crystal  case  functional  remark  result
O interstitial in amorphous In-Ga-O (In:Ga = 3:1)  at a site where it rests at charge 0 as a peroxide ion, with O bonded to In at 2.09 Å, In at 2.23 Å, and O bonded to In at 2.20 Å, In at 2.22 Å  HSE06  a learned potential made the glass; not checked against measurements, and a related check on crystals missed; the RPA puts such levels lower in energy; one site in one model  transition level below conduction band (0/-2) 0.56 eV
freestanding monolayer h-BN with Co substituted at the B site  -  r2SCAN+rVV10  the conduction band edge is a weakly bound state; such values missed their lab check  transition level below conduction band (+1/0) 5.62 eV; transition level below conduction band (0/-1) 1.99 eV
amorphous InGaZnO4 with one O atom replaced by F  at an O site originally bonded to Ga at 1.89 Å, Ga at 1.89 Å, In at 2.20 Å  HISS  a learned potential made the glass; not checked against measurements; one site in one model; one of its charges may have a lower form; includes a lasting rearrangement of the glass  transition level below conduction band (+1/-1) -0.43 eV
O interstitial in amorphous In-Zn-O (In:Zn = 1:1)  at a site where it rests at charge 0 as a peroxide ion, with O bonded to Zn at 1.99 Å, In at 2.13 Å, Zn at 2.46 Å, and O bonded to Zn at 1.94 Å, In at 2.42 Å  HISS  a learned potential made the glass; not checked against measurements, and a related check on crystals missed; a single hole may be bound too weakly; one site in one model; a lower form of another sort isn't counted  transition level below conduction band (0/-1) 0.98 eV; transition level above valence band (0/-1) 1.78 eV
amorphous indium tin zinc oxide (In:Sn:Zn = 3:1:2 in atomic ratio) with interstitial hydrogen  mean over sites  HSE06  a learned potential made the glass; not checked against measurements; the RPA puts such levels lower in energy  transition level below conduction band (+1/-1, counting only the hydride at -1) -1.23 eV
fluorine incorporated in place of oxygen in an amorphous Ga-Zn-O network (Ga-to-Zn ratio of 1 to 2)  at an O site originally bonded to Zn at 1.95 Å, Zn at 1.97 Å, Zn at 2.00 Å, Zn at 2.02 Å  HSE06 (relaxed in HSE06)  a learned potential made the glass; not checked against measurements; one site in one model; one of its charges may have a lower form; includes a lasting rearrangement of the glass  transition level below conduction band (+1/-1) -0.97 eV